Computed values

Task: estimate the TASK result for Cs2TcFCl5 (space group I4mm).
Answer: calculated band gap 0.00 eV

Task: estimate the hybrid DFT (HSE06) result for CsCd4N2As (space group P4/mmm).
Answer: calculated band gap 0.00 eV

Q: What does MN12-SX give for TaMo2 (space group Fd-3m)?
A: The calculated band gap is 0.00 eV.

Task: estimate the HSE06@PBE result for MgSn5O6 (space group P4mm) (+2% (001) biaxial strain).
Answer: calculated band gap 1.25 eV

Q: What does hybrid DFT (HSE06) give for Tl2RhF6 (space group Fm-3m) (uniaxial strain ∥ [110]: -2%) (remark: doubtful: the cells may differ in a second way, such as a distortion that only some of them made, so their differences needn't come from the stated change)?
A: The calculated band gap is 1.42 eV.

Task: estimate the DFT-PBEsol result for TcPdO4 (space group P21/c) (+3% (001) biaxial strain).
Answer: calculated band gap 0.00 eV

Q: What does GW (G0W0 from HSE06) give for HfSn2PtS8 (space group P3m1) (+2.4% (0001) biaxial strain)?
A: The calculated band gap is 1.58 eV.

Q: What does HISS give for Ti3AsO2 (space group P-3m1) (with the lattice vectors of Ti3PO2)?
A: The calculated band gap is 0.00 eV.

Q: What does optB88-vdW give for C4H20Cl6Ir2O6 (space group P-1)?
A: The calculated band gap is 2.09 eV.

Q: What does DFT-PBEsol give for SnPb5Se5Te (space group P2/m) (at 3 GPa)?
A: The calculated band gap is 0.00 eV.

Q: What does SOGGA11-X give for Ca6HfS8 (space group Fm-3m) (+1.5% uniaxial strain along [111])?
A: The calculated band gap is 5.10 eV.

Task: estimate the DFT-PBEsol result for BaPbMnO4 (space group I4mm) (remark: doubtful: it relaxed to a cell whose proportions differ from the given one's by over 8%).
Answer: calculated band gap 0.21 eV

Task: estimate the HSE12s result for Mg2Y3Sn (space group P-3m1).
Answer: calculated band gap 0.00 eV

Task: estimate the DFT (r2SCAN) result for a sheet of NbWTe4 (+2% uniaxial strain in its plane, at right angles to a shortest lattice vector, other dimensions held).
Answer: calculated band gap 0.00 eV

Q: What does HSE12 give for MnCo2In (space group Fm-3m)?
A: The calculated band gap is 0.00 eV.

Q: What does hybrid DFT (HSE06) give for Ag2AuSb4 (space group C2/m) (with the lattice vectors of Ag2AuIn4)?
A: The calculated band gap is 0.00 eV.